Relaxed structures from a DFT study of these cases:
- a Si vacancy with added H near the interface of amorphous SiO2 on amorphous InGaZnO4
- a Si vacancy near the interface of amorphous SiO2 on amorphous InGaZnO4

They can include metastable forms and reference structures, such as a clean host or a free molecule. Learned potentials proposed many of the starting structures, and made any amorphous part.

A periodic cell (Ga20In20O150Si34Zn20, charge +4), relaxed in r2SCAN:
244
Lattice="11 0 0 0 11 0 0 0 26.3236" pbc="T T T"
O 7.615 9.976 0.125
Si 9.313 10.096 0.069
O 4.645 10.249 0.311
O 6.706 1.895 0.415
O 9.74 0.548 0.522
O 1.528 7.455 0.546
O 4.622 3.752 0.598
Zn 0.451 5.764 0.602
Ga 6.289 0.159 0.735
Zn 8.812 2.15 0.687
O 2.069 2.534 0.756
O 1.94 10.405 0.821
In 5.429 5.789 0.927
O 9.549 5.969 1.066
O 9.987 9.018 1.116
O 6.707 7.437 1.204
Zn 2.989 3.926 1.943
Ga 0.849 8.803 1.86
In 8.701 7.559 1.998
In 1.776 1.051 2.188
O 9.086 3.164 2.293
O 1.051 4.794 2.279
Zn 4.506 9.513 2.463
O 6.087 10.887 2.515
O 4.314 5.476 2.684
O 2.525 8.524 2.838
Ga 10.675 3.706 2.984
O 10.809 7.571 3.146
O 3.435 0.001 3.232
O 6.055 2.965 3.191
O 0.641 10.379 3.158
O 3.198 2.614 3.387
O 0.565 2.185 3.578
Zn 7.875 2.568 3.637
Zn 3.567 7.07 3.615
Ga 5.553 4.606 3.803
O 8.13 8.579 3.785
In 4.98 1.308 3.87
Zn 0.731 6.023 3.919
Zn 7.339 10.341 3.933
O 7.04 5.724 4.025
O 5.01 8.366 4.025
Ga 2.194 9.927 4.137
O 8.533 0.844 4.337
O 10.241 4.672 4.581
In 10.635 0.641 4.713
Zn 6.634 7.513 4.671
O 2.39 6.238 4.929
In 9.92 8.267 4.924
Ga 2.459 2.312 5.046
O 6.003 10.98 5.26
O 1.82 0.612 5.398
O 4.789 4.72 5.472
O 7.302 3.188 5.646
In 8.265 5.122 5.623
O 2.723 9.077 5.677
O 4.256 2.064 5.823
Zn 4.888 9.368 5.808
O 10.829 9.852 5.833
O 1.847 3.63 6.238
Ga 3.131 5.024 6.222
O 0.217 7.042 6.174
Zn 10.835 3.727 6.284
O 8.594 7.188 6.251
In 7.905 1.255 6.436
O 10.109 1.906 6.354
Ga 1.952 7.583 6.459
Ga 5.609 3.531 6.708
O 6.064 7.932 6.655
O 8.25 10.26 6.995
In 1.987 10.531 7.228
Ga 4.502 0.987 7.347
O 9.46 4.817 7.389
O 3.168 6.47 7.4
Ga 7.586 8.607 7.539
O 4.288 10.183 7.523
O 6.613 4.957 7.602
Ga 10.095 6.68 7.626
Zn 10.049 9.905 7.639
O 6.092 1.816 7.684
O 4.01 3.979 7.897
Zn 5.274 6.643 7.936
O 2.853 1.277 8.196
O 1.625 8.637 8.162
Zn 10.376 1.728 8.343
Ga 2.444 3.043 8.444
O 0.338 0.062 8.463
O 8.461 2.173 8.48
O 9.32 8.191 8.515
Ga 7.957 4.033 8.596
O 0.606 3.241 8.747
O 0.423 6.122 8.857
O 6.918 9.093 9.259
In 2.322 6.982 9.389
Ga 6.739 1.486 9.526
O 4.4 7.653 9.457
In 4.857 9.63 9.602
Ga 10.809 4.612 9.701
Zn 4.861 4.212 9.808
O 6.631 3.359 9.918
Zn 0.965 9.647 9.898
O 5.11 0.638 9.952
O 8.956 4.81 10.005
O 3.17 3.063 10.246
O 6.298 6.114 10.544
In 8.612 8.979 10.475
O 3.525 5.631 10.628
O 2.792 10.11 10.661
O 10.272 10.198 10.694
In 3.187 1.113 10.89
O 7.76 0.82 10.967
O 1.341 7.977 11.065
Ga 7.927 5.805 11.229
O 9.878 2.513 11.327
O 0.624 4.883 11.345
Ga 4.812 6.853 11.281
Ga 10.499 0.785 11.622
Zn 2.51 4.262 11.587
O 9.057 7.194 11.65
In 7.843 2.827 11.751
O 1.243 1.383 11.884
O 4.602 8.59 12.039
O 7.336 9.446 12.217
O 5.713 2.585 12.283
In 0.275 6.758 12.375
Zn 10.842 3.652 12.624
In 2.541 8.99 12.595
O 7.629 4.72 12.707
Zn 7.854 0.231 12.954
O 3.646 1.106 13.023
O 4.672 5.936 13.206
O 9.824 10.923 13.217
O 2.21 6.982 13.438
O 7.099 8.624 13.443
Si 5.132 1.619 13.485
O 2.563 4.316 13.47
Ga 5.408 9.447 13.487
O 5.964 0.2 13.629
O 10.31 5.345 13.637
Zn 8.687 7.554 13.618
O 10.473 8.309 13.623
In 5.851 4.278 13.693
O 8.195 2.012 13.78
O 1.269 10.229 13.825
Si 3.158 5.747 13.939
In 1.742 1.439 13.952
O 10.838 2.479 14.123
Si 10.697 9.838 14.084
O 3.931 9.271 14.58
O 5.215 2.638 14.739
Si 9.372 2.38 14.838
Si 9.652 5.282 15.115
O 8.429 6.399 15.12
O 8.995 3.854 15.425
O 3.48 5.762 15.537
O 10.139 9.914 15.609
O 2.249 2.093 15.767
O 9.522 1.414 16.109
O 10.744 5.681 16.222
Si 3.876 9.728 16.156
O 5.283 10.457 16.431
O 2.624 10.649 16.543
Si 9.378 10.907 16.646
O 8.17 7.454 16.713
O 7.797 10.582 16.731
O 4.556 3.892 17.046
Si 3.457 5.057 16.994
Si 2.434 1.198 17.069
O 3.781 8.434 17.122
Si 6.414 0.138 17.36
O 6.263 1.75 17.372
O 1.936 4.617 17.371
Si 0.51 5.348 17.596
O 8.998 7.392 17.551
Si 4.987 2.602 17.929
O 3.727 1.591 17.97
O 1.167 1.273 18.058
O 10.031 10.738 18.106
O 3.949 6.108 18.161
O 0.839 6.839 18.196
Si 4.081 7.657 18.471
O 10.523 4.533 18.574
O 6.284 10.622 18.894
Si 10.945 0.771 18.961
O 5.399 8.164 19.265
O 10.007 2.028 19.363
O 5.378 3.14 19.408
O 2.793 8.011 19.619
Si 1.209 7.274 19.678
Si 10.274 3.542 19.842
Si 5.714 9.633 20.005
O 0.51 0.01 20.269
O 0.231 8.393 20.262
O 3.087 3.946 20.39
O 4.211 10.006 20.542
O 1.416 6.027 20.631
O 0.608 3.525 20.741
Si 4.672 3.837 20.671
O 9.05 4.08 20.767
O 5.166 5.375 20.906
Si 1.784 4.52 21.13
Si 3.325 8.803 21.114
Si 0.54 9.708 21.195
O 6.602 9.63 21.335
O 2.021 9.379 21.794
O 4.037 7.613 21.902
O 4.922 2.996 22.02
Si 5.021 6.338 22.193
Si 8.773 3.902 22.355
O 6.484 6.911 22.485
O 10.604 9.882 22.457
O 7.485 2.974 22.6
O 1.98 4.675 22.711
O 5.949 0.78 22.839
Si 6.61 10.305 22.848
O 8.892 8.001 22.88
Si 6.034 2.377 23.013
O 10.114 3.347 23.06
O 8.523 5.351 23.108
O 8.179 10.548 23.167
Si 7.865 6.836 23.284
O 4.414 5.493 23.446
Si 9.361 9.485 23.378
O 5.907 9.354 23.932
Si 2.933 5.008 23.96
O 5.681 2.81 24.537
Si 10.551 3.373 24.625
O 0.719 2.276 24.83
O 2.946 3.645 24.837
O 2.373 6.307 24.763
O 7.606 6.921 24.891
O 9.771 9.534 24.935
O 2.822 9.056 25.128
O 2.99 0.887 25.226
O 10.905 4.871 25.206
O 9.13 3.127 25.409
Si 2.212 2.328 25.467
In 8.711 5.234 25.688
In 6.21 8.403 25.695
Si 2.743 7.539 25.754
Si 3.08 10.431 25.98
Si 5.905 3.191 26.091
O 6.846 4.531 26.27
O 4.302 7.275 26.252

A periodic cell (Ga20In20O150Si34Zn20, charge +4), relaxed in r2SCAN:
244
Lattice="11 0 0 0 11 0 0 0 26.3236" pbc="T T T"
Si 9.27 10.094 0.095
O 4.7 10.283 0.124
O 7.585 9.977 0.158
O 6.71 1.91 0.427
O 9.705 0.557 0.53
Zn 0.434 5.809 0.535
O 1.53 7.491 0.516
Zn 8.808 2.173 0.619
O 4.628 3.761 0.578
Ga 6.254 0.172 0.717
O 2.148 2.516 0.723
O 2.043 10.401 0.836
In 5.372 5.813 0.873
O 9.515 6.034 0.96
O 6.558 7.519 1.16
O 9.965 9.05 1.163
In 8.556 7.578 1.84
Zn 3.03 3.878 1.947
Ga 0.934 8.765 1.856
In 1.933 1.023 2.186
O 9.065 3.275 2.174
O 1.096 4.765 2.15
O 6.077 10.816 2.5
Zn 4.658 9.386 2.646
O 4.321 5.438 2.675
Ga 10.733 3.651 2.823
O 2.775 8.47 2.83
O 0.024 7.522 3.073
O 6.015 2.892 3.164
O 0.744 10.229 3.201
O 0.462 2.037 3.289
O 3.544 10.939 3.336
O 3.165 2.522 3.426
Zn 7.869 2.589 3.482
O 8.165 8.566 3.635
Zn 3.724 7.009 3.735
Ga 5.587 4.57 3.77
Zn 0.888 5.949 3.805
Zn 7.499 10.339 3.783
O 7.047 5.694 3.913
In 5.069 1.233 3.996
Ga 2.305 9.829 4.139
O 8.58 0.92 4.167
O 5.179 8.263 4.284
O 10.398 4.607 4.435
In 10.674 0.624 4.605
In 10.002 8.248 4.73
Zn 6.898 7.466 4.874
O 2.441 6.196 4.963
Ga 2.578 2.192 5.163
In 8.448 4.985 5.348
O 6.308 10.926 5.264
O 1.722 0.556 5.443
O 4.821 4.596 5.441
O 7.38 3.179 5.538
O 2.674 9.068 5.74
O 10.004 10.013 5.741
O 8.667 6.996 5.833
O 4.258 1.81 5.925
Zn 5.139 9.38 5.949
O 1.859 3.602 6.115
Zn 10.924 3.725 6.191
O 0.248 7.258 6.156
In 7.967 1.21 6.282
O 10.178 1.904 6.272
Ga 3.184 4.941 6.273
Ga 2.023 7.509 6.449
Ga 5.689 3.534 6.743
O 6.294 7.988 6.926
O 9.562 4.819 7.234
In 2.152 10.533 7.298
O 3.217 6.452 7.413
Ga 10.05 6.701 7.474
O 6.236 1.878 7.556
O 4.36 10.153 7.563
Ga 4.637 0.979 7.722
O 6.652 4.914 7.659
Zn 9.95 9.95 7.658
O 3.998 3.942 7.791
O 7.943 10.694 7.867
Zn 5.422 6.509 8.035
Ga 7.508 8.826 8.039
Zn 10.588 1.752 8.249
O 8.716 2.23 8.332
O 9.259 8.208 8.279
O 1.746 8.697 8.303
O 2.889 1.267 8.386
O 0.367 10.996 8.412
Ga 8.063 4.001 8.534
Ga 2.617 3.071 8.625
O 0.469 6.206 8.71
O 0.771 3.269 8.835
Ga 7.167 1.146 9.202
In 2.373 6.982 9.405
O 4.534 7.525 9.493
Ga 10.886 4.73 9.591
O 5.269 0.623 9.662
O 9.043 4.959 9.81
O 6.913 8.882 9.782
In 4.859 9.549 9.77
O 6.985 3.032 9.86
Zn 0.925 9.572 9.908
O 3.427 3.102 10.389
Zn 5.315 3.785 10.519
O 6.215 5.626 10.738
O 7.849 0.466 10.825
O 3.305 5.788 10.837
O 2.966 10.111 10.786
O 10.405 10.226 10.851
In 3.297 1.117 11.032
O 1.344 8.017 11.113
In 8.47 9.398 11.079
Ga 8.016 5.727 11.162
O 0.51 4.937 11.335
Ga 4.843 6.716 11.319
O 9.917 2.353 11.362
Zn 2.367 4.293 11.543
O 8.849 7.266 11.72
In 7.875 2.378 11.764
Ga 10.724 0.757 11.884
O 1.416 1.478 12.008
O 4.833 8.511 12.034
O 5.806 2.623 12.14
Zn 10.411 3.82 12.534
O 8.056 4.412 12.491
In 0.273 6.838 12.484
In 2.701 8.906 12.671
O 7.527 9.332 13.069
O 3.755 1.409 13.158
O 4.842 5.788 13.233
O 2.346 6.863 13.396
Ga 5.651 9.471 13.45
O 9.915 10.885 13.382
Si 5.291 1.839 13.486
O 2.622 4.21 13.455
O 6.026 0.353 13.578
O 10.424 5.378 13.723
Zn 8.369 7.689 13.701
O 10.285 8.222 13.758
O 1.308 9.944 13.789
O 8.306 1.962 13.931
Si 3.308 5.636 13.914
Zn 7.964 0.066 14.007
In 1.965 2.185 13.991
O 10.877 2.639 14.024
In 6.546 4.6 13.961
Si 10.777 9.717 14.184
O 4.039 9.396 14.426
O 5.573 2.928 14.649
O 8.082 6.077 14.734
Si 9.528 2.429 14.906
O 6.519 8.166 14.917
Si 9.534 5.357 15.087
O 9.05 3.865 15.487
O 3.526 5.683 15.507
O 5.897 7.251 15.611
O 10.238 9.88 15.723
O 2.137 2.21 15.975
Si 3.948 9.827 16.018
O 9.847 1.439 16.125
O 5.326 10.639 16.247
O 10.445 5.96 16.258
O 2.655 10.687 16.397
O 7.843 10.87 16.393
Si 9.476 10.957 16.657
Si 3.355 5.116 17.015
O 6.304 7.322 16.956
O 3.988 8.543 16.997
Si 2.387 1.132 17.129
O 4.293 3.815 17.124
Si 6.45 0.252 17.222
O 1.773 4.952 17.324
O 6.204 1.843 17.366
Si 0.305 5.622 17.594
Si 4.858 7.553 17.909
O 3.698 1.473 18.036
Si 4.878 2.582 17.988
O 4.053 6.183 18.043
O 1.135 1.028 18.128
O 9.84 10.779 18.199
O 0.546 7.067 18.272
O 10.415 4.637 18.515
O 6.437 10.562 18.682
Si 10.833 0.775 19.037
O 5.607 8.131 19.21
O 9.972 2.125 19.266
O 5.321 3.128 19.442
O 2.589 8.163 19.608
Si 1.137 7.43 19.719
Si 10.227 3.635 19.77
Si 5.809 9.649 19.86
O 4.296 10.026 20.299
O 0.265 0.099 20.424
O 3.047 4.002 20.374
O 0.15 8.453 20.488
O 1.335 6.069 20.552
O 0.565 3.574 20.66
Si 4.626 3.89 20.677
O 9.014 4.152 20.734
O 5.149 5.419 20.852
Si 3.293 8.898 20.886
Si 1.721 4.596 21.065
O 6.676 9.743 21.208
Si 0.571 9.791 21.312
O 2.14 9.656 21.716
O 4.043 7.745 21.761
O 4.881 3.071 22.045
Si 4.965 6.453 22.082
Si 8.754 3.973 22.316
O 6.457 6.953 22.417
O 7.464 3.057 22.581
O 1.899 4.705 22.664
O 10.758 9.892 22.681
Si 6.676 10.371 22.733
O 5.993 0.839 22.77
O 8.873 8.053 22.867
Si 6.026 2.429 22.983
O 10.098 3.401 23.013
O 8.505 5.411 23.116
O 8.248 10.613 23.083
Si 7.816 6.906 23.242
O 4.327 5.616 23.345
Si 9.385 9.515 23.388
O 5.994 9.397 23.81
Si 2.884 5.06 23.878
O 5.697 2.813 24.532
Si 10.552 3.407 24.566
O 2.286 6.327 24.725
O 0.723 2.333 24.819
O 2.945 3.7 24.782
O 7.529 6.971 24.854
O 9.681 9.508 24.976
O 2.793 9.085 25.075
O 2.965 0.907 25.159
O 10.866 4.913 25.156
Si 2.234 2.368 25.423
O 9.134 3.15 25.361
In 8.672 5.272 25.571
In 6.114 8.474 25.604
Si 2.712 7.565 25.68
Si 3.107 10.457 25.91
Si 5.918 3.205 26.077
O 4.27 7.271 26.142
O 6.848 4.552 26.268

A periodic cell (Ga20In20O150Si34Zn20, net moment 2 μB), relaxed in r2SCAN:
244
Lattice="11 0 0 0 11 0 0 0 26.3236" pbc="T T T"
O 4.803 10.3 0.009
Si 9.333 10.073 0.067
O 7.642 9.962 0.162
O 9.784 0.548 0.37
O 6.758 1.889 0.427
O 1.576 7.496 0.511
Zn 8.873 2.138 0.631
O 4.668 3.737 0.558
Zn 0.482 5.798 0.566
Ga 6.308 0.153 0.736
O 2.191 2.544 0.72
O 2.159 10.468 0.822
In 5.424 5.78 0.904
O 9.577 6.041 0.968
O 6.681 7.438 1.12
O 10.027 9.041 1.137
In 8.663 7.573 1.901
Ga 0.932 8.735 1.91
Zn 3.003 3.909 1.997
O 9.028 3.293 2.149
In 1.929 1.046 2.197
O 1.077 4.774 2.188
O 6.065 10.789 2.495
O 4.305 5.434 2.658
Zn 4.64 9.403 2.747
Ga 10.677 3.666 2.833
O 2.718 8.488 2.838
O 5.978 2.884 3.143
O 10.939 7.518 3.082
O 0.412 2.039 3.237
O 0.732 10.261 3.154
O 3.132 2.538 3.427
O 3.539 10.959 3.352
Zn 7.847 2.582 3.473
O 8.151 8.574 3.642
Zn 3.678 7.015 3.745
Ga 5.558 4.55 3.791
Zn 7.46 10.342 3.842
O 7.009 5.683 3.903
Zn 0.795 5.952 3.9
In 5.06 1.246 4.041
O 8.545 0.915 4.191
Ga 2.261 9.886 4.152
O 5.133 8.253 4.298
O 10.321 4.613 4.439
In 10.63 0.673 4.619
In 9.948 8.259 4.784
O 2.401 6.219 4.941
Zn 6.85 7.462 4.874
Ga 2.556 2.234 5.175
O 6.239 10.927 5.292
O 1.71 0.59 5.401
O 4.756 4.626 5.437
In 8.369 4.977 5.394
O 7.289 3.186 5.532
O 2.636 9.095 5.722
O 8.606 6.992 5.844
O 10.149 10.006 5.778
O 4.24 1.883 5.93
Zn 5.089 9.395 5.995
O 1.791 3.652 6.063
O 0.204 7.157 6.105
Zn 10.86 3.738 6.233
In 7.942 1.272 6.344
O 10.129 1.937 6.252
Ga 3.113 4.986 6.269
Ga 1.939 7.584 6.494
Ga 5.589 3.542 6.761
O 6.231 8.026 6.973
O 9.486 4.825 7.267
In 2.061 10.579 7.288
O 3.139 6.48 7.398
Ga 9.966 6.715 7.457
O 6.168 1.909 7.596
O 6.573 4.94 7.642
O 4.261 10.19 7.59
Zn 9.913 9.987 7.71
Ga 4.575 1.006 7.776
O 3.907 3.98 7.792
O 7.928 10.706 7.865
Zn 5.338 6.547 8.047
Ga 7.45 8.868 8.078
O 9.195 8.229 8.248
O 1.623 8.701 8.193
O 2.807 1.337 8.304
Zn 10.5 1.799 8.266
O 0.325 0.062 8.426
O 8.611 2.259 8.374
Ga 7.95 4.035 8.6
Ga 2.531 3.112 8.653
O 0.346 6.245 8.711
O 0.68 3.34 8.82
Ga 7.095 1.267 9.309
In 2.234 7.042 9.374
O 4.4 7.593 9.451
Ga 10.746 4.773 9.6
O 5.185 0.673 9.68
O 6.852 8.958 9.828
In 4.785 9.598 9.784
O 6.853 3.135 9.903
O 8.903 5.053 9.857
Zn 0.924 9.737 9.963
O 3.314 3.123 10.402
Zn 5.185 3.874 10.543
O 3.162 5.749 10.702
O 6.1 5.732 10.699
O 2.893 10.215 10.798
O 7.74 0.602 10.944
O 10.313 10.345 10.856
O 1.322 8.101 11.09
In 8.382 9.556 11.148
In 3.274 1.194 11.167
Ga 7.887 5.884 11.233
Ga 4.644 6.702 11.247
O 0.413 5.043 11.302
O 9.762 2.545 11.389
Zn 2.233 4.316 11.553
O 8.864 7.398 11.68
Ga 10.565 0.931 11.795
In 7.729 2.587 11.855
O 4.664 8.471 11.947
O 1.288 1.614 11.99
O 5.627 2.655 12.1
In 0.077 6.981 12.334
Zn 10.392 3.932 12.58
O 7.811 4.627 12.603
In 2.628 8.936 12.669
O 4.425 5.823 13.129
O 3.634 1.578 13.248
O 7.441 9.472 13.202
O 9.836 0.099 13.368
O 2.28 4.28 13.495
O 2.077 6.966 13.5
Ga 5.727 8.709 13.459
Si 5.185 2.061 13.565
O 10.258 5.565 13.64
O 10.285 8.478 13.648
O 6.623 7.113 13.698
O 1.325 10.173 13.704
Zn 8.437 7.801 13.826
Zn 7.748 0.259 13.916
O 5.899 0.646 13.861
Si 2.995 5.686 13.948
O 8.212 2.126 14.005
In 1.79 2.201 14.02
In 6.27 5.039 14.007
Si 10.78 9.957 14.088
O 10.78 2.812 14.154
O 4.183 9.164 14.432
O 5.393 3.285 14.593
Si 9.395 2.652 14.983
Si 9.727 5.547 15.175
O 8.757 6.793 15.396
O 8.929 4.14 15.466
O 3.338 5.628 15.553
O 10.418 10.15 15.674
O 2.087 2.035 15.997
Si 4.075 9.647 15.994
O 0.035 5.536 16.123
O 9.683 1.665 16.241
O 6.131 5.677 16.244
O 5.445 10.405 16.328
O 2.786 10.519 16.366
O 7.915 10.819 16.359
Si 9.516 0.095 16.609
O 6.233 6.947 16.603
Si 3.452 4.997 17.044
O 4.083 8.349 16.965
Si 2.452 0.954 17.094
O 4.344 3.675 17.08
Si 6.546 0.16 17.196
O 6.248 1.746 17.298
Si 0.509 5.41 17.635
O 1.981 4.736 17.664
Si 5.021 7.373 17.806
Si 4.923 2.455 17.938
O 3.764 1.331 17.997
O 4.205 6.035 18.078
O 9.861 10.777 18.147
O 1.256 0.789 18.17
O 0.594 6.92 18.231
O 10.476 4.541 18.529
O 6.595 10.552 18.701
Si 10.909 0.654 19.026
O 5.836 8.055 19.025
O 10.11 2.033 19.288
O 5.354 2.996 19.408
O 2.632 8.077 19.505
Si 1.199 7.326 19.655
Si 10.311 3.542 19.786
Si 5.937 9.543 19.77
O 4.396 9.88 20.152
O 0.216 8.336 20.447
O 0.254 10.965 20.436
O 3.13 3.898 20.452
O 1.443 5.995 20.519
O 0.642 3.518 20.687
Si 4.716 3.767 20.666
O 9.077 4.031 20.731
O 5.27 5.287 20.825
Si 3.374 8.79 20.763
Si 1.8 4.536 21.084
O 6.728 9.626 21.167
Si 0.645 9.661 21.289
O 4.128 7.631 21.622
O 2.239 9.561 21.614
O 4.998 2.947 22.025
Si 5.049 6.357 22.021
Si 8.829 3.891 22.324
O 6.526 6.88 22.363
O 7.564 2.94 22.596
O 1.931 4.716 22.677
O 10.893 9.711 22.697
Si 6.79 10.264 22.689
O 6.1 0.73 22.774
O 8.946 7.954 22.818
Si 6.122 2.323 22.999
O 10.186 3.371 23.02
O 8.38 10.519 22.951
O 8.544 5.337 23.059
Si 7.873 6.826 23.217
O 4.382 5.562 23.289
Si 9.47 9.405 23.359
O 6.157 9.277 23.777
Si 2.933 5.073 23.88
O 5.756 2.736 24.525
Si 10.607 3.417 24.592
O 2.384 6.373 24.692
O 0.786 2.34 24.816
O 3 3.718 24.776
O 7.588 6.904 24.816
O 9.683 9.409 24.95
O 3.04 0.942 25.126
O 2.854 9.104 25.076
O 10.944 4.917 25.161
Si 2.291 2.386 25.432
O 9.179 3.152 25.35
In 8.726 5.244 25.635
In 6.211 8.445 25.629
Si 2.775 7.588 25.701
Si 3.193 10.492 25.896
Si 5.959 3.173 26.076
O 6.872 4.532 26.22
O 4.329 7.277 26.168

A periodic cell (Ga20In20O150Si34Zn20, charge -2), relaxed in r2SCAN:
244
Lattice="11 0 0 0 11 0 0 0 26.3236" pbc="T T T"
O 7.663 9.926 0.145
Si 9.353 10.031 0.06
O 9.802 0.508 0.362
O 6.794 1.854 0.392
O 4.708 3.695 0.529
O 1.586 7.467 0.504
Zn 8.897 2.102 0.645
Zn 0.488 5.764 0.61
Ga 6.335 0.124 0.727
O 2.221 2.536 0.724
O 2.213 10.483 0.799
In 5.44 5.736 0.895
O 9.579 5.998 0.979
O 6.707 7.39 1.098
O 10.036 8.99 1.125
In 8.676 7.534 1.925
Ga 0.933 8.666 1.945
Zn 2.97 3.896 2.041
In 1.931 1.015 2.199
O 9.014 3.219 2.186
O 1.052 4.727 2.221
O 6.081 10.748 2.475
O 4.306 5.378 2.637
O 2.715 8.445 2.83
Zn 4.653 9.368 2.767
Ga 10.66 3.611 2.874
O 5.989 2.827 3.132
O 10.923 7.453 3.086
O 0.752 10.226 3.118
O 0.396 1.977 3.244
O 3.544 10.92 3.326
O 3.12 2.503 3.437
Zn 7.853 2.498 3.535
Zn 3.679 6.971 3.732
O 8.168 8.549 3.656
Ga 5.558 4.491 3.785
O 7.006 5.625 3.901
Zn 7.418 10.289 3.888
In 5.045 1.21 4.04
Zn 0.742 5.892 4.008
Ga 2.261 9.863 4.156
O 8.558 0.819 4.259
O 5.147 8.184 4.266
O 10.291 4.527 4.48
In 10.647 0.622 4.665
In 9.947 8.199 4.811
O 2.421 6.164 4.919
Zn 6.84 7.409 4.902
Ga 2.564 2.212 5.202
O 6.15 10.856 5.27
O 1.752 0.55 5.383
O 4.749 4.571 5.423
In 8.334 4.921 5.433
O 7.285 3.106 5.528
O 2.712 9.035 5.689
O 8.589 6.944 5.823
O 10.518 9.868 5.786
O 4.261 1.883 5.928
O 1.771 3.634 6.046
Zn 5.031 9.332 6.017
O 0.219 6.994 6.053
O 10.135 1.853 6.324
Zn 10.848 3.663 6.331
Ga 3.115 4.955 6.274
In 7.944 1.245 6.421
Ga 1.94 7.544 6.476
Ga 5.55 3.489 6.777
O 6.209 7.971 6.968
O 9.456 4.769 7.275
In 2.024 10.512 7.285
O 3.17 6.455 7.383
Ga 10.006 6.624 7.473
O 6.139 1.847 7.632
O 6.557 4.899 7.605
O 4.223 10.165 7.618
O 8.098 10.511 7.577
Zn 9.998 9.852 7.692
Ga 4.516 0.979 7.789
O 3.871 3.934 7.787
Ga 7.481 8.806 8.046
Zn 5.284 6.542 8.082
O 1.554 8.61 8.073
O 2.736 1.337 8.201
O 9.214 8.117 8.222
Zn 10.421 1.705 8.379
O 8.531 2.222 8.435
O 0.331 10.997 8.482
Ga 2.465 3.086 8.658
Ga 7.907 4.048 8.656
O 0.382 6.14 8.694
O 0.6 3.297 8.817
Ga 6.921 1.403 9.449
In 2.201 7.066 9.384
O 4.344 7.631 9.461
O 5.079 0.712 9.701
Ga 10.688 4.74 9.656
O 6.862 9.068 9.771
In 4.775 9.614 9.84
O 6.758 3.221 9.94
O 8.856 5.088 9.868
Zn 0.882 9.855 10.114
O 3.228 3.134 10.387
Zn 5.086 3.968 10.602
O 3.15 5.741 10.684
O 6.063 5.801 10.654
O 2.85 10.27 10.819
O 10.219 10.478 10.872
O 7.622 0.65 10.987
O 1.293 8.15 11.058
In 8.332 9.597 11.243
In 3.226 1.243 11.25
O 0.345 5.081 11.336
Ga 7.819 5.971 11.319
Ga 4.606 6.723 11.3
O 9.64 2.632 11.399
O 8.903 7.457 11.524
Zn 2.15 4.343 11.554
Ga 10.494 1.057 11.836
O 4.654 8.527 11.935
O 1.223 1.724 11.972
In 7.615 2.609 11.978
O 5.481 2.639 12.056
In 10.987 7.059 12.312
Zn 10.168 4.069 12.61
O 7.767 4.644 12.623
In 2.631 8.961 12.702
O 4.379 5.913 13.125
O 3.519 1.64 13.305
O 7.417 9.548 13.256
O 9.861 0.229 13.408
O 6.73 7.093 13.434
O 2.241 4.354 13.486
O 2.022 7.028 13.478
Ga 5.766 8.653 13.461
Si 5.079 2.123 13.579
O 10.264 8.602 13.572
O 10.172 5.69 13.678
O 1.344 10.249 13.668
O 5.812 0.744 13.88
Si 2.956 5.757 13.935
In 1.701 2.324 14.038
Zn 7.633 0.303 14.064
O 8.162 2.176 14.085
O 10.709 2.909 14.135
Zn 8.447 7.88 14.058
Si 10.794 10.047 14.052
In 6.255 5.176 14.179
O 4.215 9.129 14.444
O 5.302 3.38 14.536
Si 9.36 2.736 15.019
Si 9.735 5.645 15.256
O 8.922 4.224 15.511
O 3.279 5.707 15.535
O 8.902 6.928 15.621
O 10.463 10.21 15.656
O 1.997 2.135 16.025
Si 4.094 9.691 15.981
O 0.125 5.464 16.095
O 6.172 5.708 16.199
O 2.829 10.646 16.243
O 9.698 1.727 16.261
O 5.489 10.427 16.3
O 7.944 10.864 16.349
O 6.156 7.176 16.394
Si 9.55 0.146 16.585
Si 2.462 1.022 17.047
Si 3.54 5.096 17.013
O 4.393 3.742 17.051
O 4.016 8.511 17.075
Si 6.563 0.195 17.181
O 6.276 1.784 17.257
Si 0.588 5.394 17.609
Si 5.112 7.456 17.636
O 2.084 4.796 17.696
O 3.782 1.398 17.941
Si 4.955 2.51 17.881
O 4.271 6.142 18.027
O 9.892 10.793 18.122
O 1.311 0.767 18.17
O 0.585 6.904 18.229
O 10.571 4.505 18.519
O 6.598 10.622 18.702
Si 10.954 0.638 19.006
O 5.884 8.095 18.951
O 10.158 2.013 19.304
O 5.385 3.003 19.375
O 2.622 8.063 19.509
Si 1.198 7.307 19.645
Si 5.956 9.54 19.717
Si 10.377 3.526 19.774
O 4.417 9.871 20.147
O 0.287 10.937 20.418
O 3.173 3.912 20.457
O 1.44 5.982 20.529
O 0.219 8.311 20.458
Si 4.761 3.765 20.636
O 0.693 3.486 20.702
O 9.142 4.025 20.723
Si 3.398 8.773 20.736
O 5.326 5.277 20.816
Si 1.833 4.531 21.078
O 6.748 9.614 21.131
Si 0.675 9.639 21.277
O 4.154 7.614 21.604
O 2.266 9.537 21.611
O 5.05 2.932 21.991
Si 5.082 6.35 21.998
Si 8.875 3.874 22.308
O 6.558 6.873 22.356
O 7.616 2.911 22.57
O 1.961 4.706 22.675
O 10.924 9.706 22.69
Si 6.814 10.234 22.651
O 6.136 0.708 22.752
O 8.989 7.928 22.805
O 8.405 10.489 22.927
Si 6.166 2.302 22.965
O 10.221 3.36 23.031
O 8.569 5.315 23.048
Si 7.905 6.809 23.202
O 4.416 5.556 23.273
Si 9.5 9.385 23.343
O 6.191 9.254 23.754
Si 2.967 5.072 23.869
O 5.802 2.718 24.491
Si 10.643 3.406 24.602
O 2.413 6.374 24.674
O 0.83 2.335 24.819
O 3.034 3.722 24.775
O 7.623 6.889 24.801
O 9.708 9.385 24.935
O 3.088 0.948 25.109
O 2.876 9.092 25.074
O 10.973 4.909 25.169
Si 2.336 2.386 25.436
O 9.225 3.128 25.369
In 8.753 5.228 25.625
In 6.232 8.42 25.614
Si 2.792 7.577 25.701
Si 3.234 10.491 25.876
Si 5.998 3.143 26.047
O 6.904 4.507 26.192
O 4.344 7.257 26.172
O 4.848 10.284 26.281
